{"formula": "tetragonal C3Ti2Zr", "sg": "I4/mmm, #139", "xc": "r²SCAN", "a-axis length [Å]": 3.174, "unit cell dimension c [Å]": 13.37, "density ρ [g/cm^3]": 5.500, "average distance from each atom to its closest neighbor [Å]": 2.147, "minimum distance between any two atoms [Å]": 2.099}
{"formula": "monoclinic AgHg2InS4", "sg": "Cm, #8", "case": "Sb_Hg center (site 1 of 2), 1 in 8", "xc": "r²SCAN", "a-axis length [Å]": 15.03, "lattice constant b [Å]": 4.162, "unit cell dimension c [Å]": 7.161, "average distance from the impurity site to the 4 nearest atoms [Å]": 2.642, "volume change per atom [%]": 0.788}
{"formula": "Cd3ZnS3Se", "sg": "Amm2", "case": "Al substituting for Zn, 1 in 4", "xc": "r²SCAN", "a-axis length [Å]": 4.117, "lattice constant b [Å]": 8.256, "unit cell dimension c [Å]": 11.72, "average distance from the impurity site to the 4 nearest atoms [Å]": 2.326, "volume change per atom [%]": 1.104}
{"formula": "orthorhombic CuIrZn6", "sg": "Pmm2, #25", "xc": "r²SCAN", "a-axis length [Å]": 4.266, "lattice constant b [Å]": 5.308, "unit cell dimension c [Å]": 4.750}
{"formula": "cubic Co7Ge6Ti4", "sg": "Im-3m, #229", "case": "Bi_Ge center, 1 in 12", "xc": "r²SCAN", "a-axis length [Å]": 7.656, "average distance from the impurity site to the 5 nearest atoms [Å]": 2.543, "volume change per atom [%]": 2.598}
{"formula": "monoclinic BrHNa2O", "sg": "P21/m, #11", "xc": "r²SCAN", "a-axis length [Å]": 6.224, "lattice constant b [Å]": 3.746, "unit cell dimension c [Å]": 7.467}
{"formula": "tetragonal As2Cd2KRb", "sg": "P4mm, #99", "xc": "r²SCAN", "a-axis length [Å]": 4.604, "unit cell dimension c [Å]": 8.125}
{"formula": "rhombohedral MoS2", "case": "Rh_Mo center, 5% Rh", "xc": "r2SCAN+D3(BJ)", "a-axis length [Å]": 3.181, "unit cell dimension c [Å]": 18.38, "average distance from the impurity site to the 6 nearest atoms [Å]": 2.386, "volume change per atom [%]": 0.244}